formula, system, functional, remark, result
amorphous indium zinc oxide with an atomic In:Zn ratio of 1:5, "O atom (bonded to 4 Zn; 3.08 Å from the defect) at an O vacancy (charge 0; the missing O was bonded to 4 Zn; nearest metals Zn at 1.7 Å, Zn at 1.8 Å, Zn at 1.9 Å, Zn at 2.1 Å and Zn at 3.2 Å)", HSE06 on r2SCAN geometries, such values missed their lab check; a learned potential made the glass; it may ionize in a larger cell, C_Q(¹⁷O) 3.24 MHz
amorphous indium gallium zinc oxide with an atomic ratio of In:Ga:Zn = 10:1:1, "O atom (bonded to 4 In at 2.14 to 2.19 Å), melt-quench model no. 5, without defects", LAK on r2SCAN geometries, such values missed their lab check; a learned potential made the glass, C_Q(¹⁷O) 2.50 MHz
amorphous indium zinc oxide with an atomic In:Zn ratio of 1:2, "O atom (bonded to 1 In and 3 Zn at 1.99 to 2.30 Å), melt-quench model no. 6, without defects", LAK on r2SCAN geometries, such values missed their lab check; a learned potential made the glass, C_Q(¹⁷O) -1.98 MHz
amorphous indium gallium oxide with an atomic In:Ga ratio of 3:1, "O atom (bonded to 3 In; 2.93 Å from the defect) at an O vacancy holding one H (charge +1; as H on metal; the missing O was bonded to 3 In and 1 Ga; nearest metals In at 2.1 Å, In at 2.1 Å, Ga at 2.4 Å, In at 2.6 Å and In at 3.6 Å)", LAK on r2SCAN geometries, such values missed their lab check; a learned potential made the glass, C_Q(¹⁷O) 4.70 MHz
amorphous indium gallium zinc oxide with an atomic ratio of In:Ga:Zn = 5:1:3, "O atom (bonded to 3 In; to 4 In without the defect; 3.01 Å from the defect) at an O vacancy (charge +2; the missing O was bonded to 2 In and 2 Zn; nearest metals Zn at 2.4 Å, In at 2.6 Å, Zn at 2.6 Å, In at 2.7 Å and In at 3.3 Å)", r2SCAN, such values missed their lab check; a learned potential made the glass; includes a lasting rearrangement of the glass, C_Q(¹⁷O) 4.88 MHz; quadrupole asymmetry parameter η 0.37
amorphous indium gallium oxide with an atomic In:Ga ratio of 1:1, "O atom (bonded to 4 In; to 3 In without the defect; 2.80 Å from the defect) at an O vacancy holding one H (charge +1; as H on metal; the missing O was bonded to 3 In and 1 Ga; nearest metals In at 2.5 Å, In at 2.5 Å, In at 2.7 Å, Ga at 2.7 Å and In at 3.0 Å)", r2SCAN, "such values missed their lab check; a learned potential made the glass; includes a lasting rearrangement of the glass; the sign means little, as η is near 1", C_Q(¹⁷O) -2.62 MHz; quadrupole asymmetry parameter η 0.91
amorphous indium gallium zinc oxide with an atomic ratio of In:Ga:Zn = 5:1:6, "O atom (bonded to 2 In and 2 Zn; 3.40 Å from the defect) at an O vacancy (charge +2; the missing O was bonded to 1 In and 3 Zn; nearest metals Zn at 2.2 Å, In at 2.3 Å, Zn at 2.3 Å, Zn at 2.9 Å and Zn at 3.7 Å)", HSE06 on r2SCAN geometries, such values missed their lab check; a learned potential made the glass; includes a lasting rearrangement of the glass, C_Q(¹⁷O) 2.44 MHz
amorphous indium gallium zinc oxide with an atomic ratio of In:Ga:Zn = 3:2:1, "O atom (bonded to 1 In, 1 Ga and 1 Zn; 2.79 Å from the defect) at an O vacancy (charge 0; the missing O was bonded to 1 Ga and 3 Zn; nearest metals Zn at 1.6 Å, Ga at 1.7 Å, Zn at 2.3 Å, Zn at 2.5 Å and In at 3.2 Å)", LAK on r2SCAN geometries, such values missed their lab check; a learned potential made the glass, C_Q(¹⁷O) 3.60 MHz
amorphous indium zinc oxide with an atomic In:Zn ratio of 2:1, "O atom (bonded to 2 In and 1 Zn; to 3 In and 1 Zn without the defect; 1.58 Å from the defect) at interstitial H (charge +1; as a hydroxyl; nearest metals In at 2.5 Å, In at 2.6 Å, Zn at 2.7 Å, In at 2.8 Å and Zn at 2.9 Å)", r2SCAN, such values missed their lab check; a learned potential made the glass, C_Q(¹⁷O) -3.32 MHz; quadrupole asymmetry parameter η 0.80
amorphous indium gallium oxide with an atomic In:Ga ratio of 1:5, "O atom (bonded to 3 Ga; 3.26 Å from the defect) at an O vacancy (charge +2; the missing O was bonded to 3 Ga; nearest metals Ga at 1.8 Å, Ga at 2.3 Å, Ga at 2.4 Å, Ga at 2.5 Å and In at 3.5 Å)", LAK on r2SCAN geometries, such values missed their lab check; a learned potential made the glass, C_Q(¹⁷O) 4.64 MHz
amorphous indium gallium zinc oxide with an atomic ratio of In:Ga:Zn = 2:1:3, "O atom (bonded to 1 In, 1 Ga and 2 Zn; 3.90 Å from the defect) at interstitial H (charge +1; as a hydroxyl; nearest metals In at 2.5 Å, In at 2.6 Å, Ga at 2.6 Å, Zn at 2.7 Å and In at 2.7 Å)", LAK on r2SCAN geometries, such values missed their lab check; a learned potential made the glass, C_Q(¹⁷O) -2.30 MHz
amorphous gallium zinc oxide with an atomic Ga:Zn ratio of 1:1, "O atom (bonded to 3 Ga at 1.84 to 1.89 Å), melt-quench model no. 6, without defects", LAK on r2SCAN geometries, such values missed their lab check; a learned potential made the glass, C_Q(¹⁷O) 5.57 MHz
amorphous In-Ga-Zn oxide (In:Ga:Zn = 1:3:2), "O atom (bonded to 2 Ga and 1 Zn; 2.15 Å from the defect) at interstitial H (charge +1; as a hydroxyl; nearest metals Ga at 2.4 Å, In at 2.6 Å, Ga at 2.7 Å, Zn at 2.9 Å and Ga at 3.2 Å)", r2SCAN, such values missed their lab check; a learned potential made the glass, C_Q(¹⁷O) 5.42 MHz; quadrupole asymmetry parameter η 0.52
amorphous indium gallium oxide with an atomic In:Ga ratio of 2:1, "O atom (bonded to 2 In and 1 Ga; 3.01 Å from the defect) at interstitial H (charge -1; as H on metal; nearest metals In at 1.9 Å, In at 1.9 Å, Ga at 2.6 Å, In at 3.2 Å and Ga at 3.3 Å)", LAK on r2SCAN geometries, such values missed their lab check; a learned potential made the glass; usually not the lowest form at this charge; includes a lasting rearrangement of the glass, C_Q(¹⁷O) 4.86 MHz
amorphous indium gallium zinc oxide with an atomic ratio of In:Ga:Zn = 1:4:1, "O atom (bonded to 1 In, 1 Ga and 1 Zn; 3.72 Å from the defect) at an O vacancy holding one H (charge -1; as H on metal; the missing O was bonded to 2 Ga and 1 Zn; nearest metals Ga at 1.5 Å, Ga at 1.5 Å, Zn at 2.1 Å, Zn at 3.5 Å and Zn at 3.6 Å)", LAK on r2SCAN geometries, "such values missed their lab check; a learned potential made the glass; metals trap two of the electrons, and in HSE06 such forms are almost never as stable as charge +1", C_Q(¹⁷O) 5.41 MHz
amorphous gallium zinc oxide with an atomic Ga:Zn ratio of 5:1, "O atom (bonded to 2 Ga and 1 Zn; 3.46 Å from the defect) at an O vacancy holding two H (charge +2; as one H on metal and a hydroxyl; the missing O was bonded to 3 Ga; nearest metals Ga at 1.9 Å, Ga at 2.0 Å, Ga at 2.1 Å, Zn at 3.0 Å and Ga at 3.1 Å)", LAK on r2SCAN geometries, such values missed their lab check; a learned potential made the glass, C_Q(¹⁷O) 5.21 MHz
amorphous In-Ga oxide (In:Ga = 1:2), "O atom (bonded to 1 In and 2 Ga; 3.77 Å from the defect) at interstitial H (charge +1; as a hydroxyl; nearest metals Ga at 2.3 Å, Ga at 2.7 Å, In at 2.7 Å, Ga at 2.8 Å and Ga at 2.9 Å)", LAK on r2SCAN geometries, such values missed their lab check; a learned potential made the glass; includes a lasting rearrangement of the glass, C_Q(¹⁷O) 5.68 MHz
amorphous In-Zn oxide (In:Zn = 5:1), "O atom (bonded to 2 In and 2 Zn; 2.86 Å from the defect) at an O vacancy (charge +2; the missing O was bonded to 3 In; nearest metals In at 2.2 Å, In at 2.4 Å, In at 2.7 Å, Zn at 2.9 Å and In at 3.4 Å)", LAK on r2SCAN geometries, such values missed their lab check; a learned potential made the glass, C_Q(¹⁷O) -4.10 MHz
amorphous gallium zinc oxide with an atomic Ga:Zn ratio of 2:1, "O atom (bonded to 2 Ga and 1 Zn; 2.91 Å from the defect) at an O vacancy (charge +2; the missing O was bonded to 3 Ga; nearest metals Ga at 1.7 Å, Ga at 1.9 Å, Ga at 2.5 Å, Ga at 3.3 Å and Zn at 3.3 Å)", LAK on r2SCAN geometries, such values missed their lab check; a learned potential made the glass; includes a lasting rearrangement of the glass, C_Q(¹⁷O) 5.34 MHz
amorphous indium gallium zinc oxide with an atomic ratio of In:Ga:Zn = 1:2:1, "O atom (bonded to 2 Ga and 2 Zn; 3.38 Å from the defect) at an O vacancy holding two H (charge +2; as one H on metal and a hydroxyl; the missing O was bonded to 2 Ga and 1 Zn; nearest metals Ga at 1.7 Å, Zn at 2.1 Å, Ga at 2.9 Å, Ga at 3.1 Å and Zn at 3.3 Å)", LAK on r2SCAN geometries, such values missed their lab check; a learned potential made the glass; includes a lasting rearrangement of the glass, C_Q(¹⁷O) 2.07 MHz
amorphous Ga-Zn oxide (Ga:Zn = 1:5), "O atom (bonded to 1 Ga and 3 Zn; to 1 Ga and 2 Zn without the defect; 2.74 Å from the defect) at an O vacancy holding two H (charge 0; as two H on metals; the missing O was bonded to 1 Ga and 3 Zn; nearest metals Ga at 1.6 Å, Zn at 2.1 Å, Zn at 2.2 Å, Zn at 3.0 Å and Zn at 3.5 Å)", LAK on r2SCAN geometries, such values missed their lab check; a learned potential made the glass; includes a lasting rearrangement of the glass, C_Q(¹⁷O) -1.09 MHz
amorphous indium gallium zinc oxide with an atomic ratio of In:Ga:Zn = 1:3:6, "O atom (bonded to 1 Ga and 3 Zn; 3.50 Å from the defect) at an O vacancy (charge +2; the missing O was bonded to 4 Zn; nearest metals Zn at 2.4 Å, Zn at 2.8 Å, Zn at 3.0 Å, Zn at 3.1 Å and Ga at 3.6 Å)", HSE06 on r2SCAN geometries, such values missed their lab check; a learned potential made the glass; includes a lasting rearrangement of the glass, C_Q(¹⁷O) -2.65 MHz
melt-quenched amorphous InGaZnO4 (quench rate 3 K/ps), "O atom (bonded to 2 Ga and 1 Zn; 2.67 Å from the defect) at an O vacancy with one H 2.2 Å away (charge -1; as H on metal; the missing O was bonded to 2 Ga and 1 Zn; the metals nearest to the vacant site are Ga at 1.6 Å, Ga at 1.6 Å, Zn at 2.1 Å, Ga at 3.2 Å and Zn at 3.4 Å)", r2SCAN, "such values missed their lab check; a learned potential made the glass; metals trap two of the electrons, and in HSE06 such forms are almost never as stable as charge +1", C_Q(¹⁷O) 5.19 MHz; quadrupole asymmetry parameter η 0.52
amorphous gallium zinc oxide with an atomic Ga:Zn ratio of 1:2, "O atom (bonded to 1 Ga and 3 Zn; 3.43 Å from the defect) at interstitial H (charge +1; as a hydroxyl; nearest metals Zn at 2.3 Å, Zn at 2.5 Å, Ga at 2.6 Å, Zn at 2.8 Å and Zn at 2.9 Å)", r2SCAN, such values missed their lab check; a learned potential made the glass, C_Q(¹⁷O) -4.01 MHz; quadrupole asymmetry parameter η 0.52
amorphous indium zinc oxide with an atomic In:Zn ratio of 1:3, "O atom (of a hydroxyl; neighbours Zn at 1.97 Å (which has 4 O), Zn at 2.00 Å (4 O), Zn at 2.05 Å (4 O); H at 1.017 Å; 1.02 Å from the defect) at two interstitial H from a split H2 (charge 0; as one H on metal and a hydroxyl; the metals nearest to either H are Zn at 1.6 Å, Zn at 2.3 Å, Zn at 2.4 Å, Zn at 2.4 Å and Zn at 2.6 Å)", r2SCAN, such values missed their lab check; a learned potential made the glass, C_Q(¹⁷O) -3.11 MHz; quadrupole asymmetry parameter η 0.40
amorphous indium gallium zinc oxide with an atomic ratio of In:Ga:Zn = 2:3:1, "O atom (bonded to 2 Ga and 1 Zn; 2.94 Å from the defect) at interstitial H (charge -1; as a hydroxyl; nearest metals Ga at 2.3 Å, Zn at 2.5 Å, In at 2.6 Å, Ga at 3.1 Å and In at 3.1 Å)", LAK on r2SCAN geometries, "such values missed their lab check; a learned potential made the glass; metals trap two of the electrons, and in HSE06 such forms are almost never as stable as charge +1; includes a lasting rearrangement of the glass", C_Q(¹⁷O) -5.24 MHz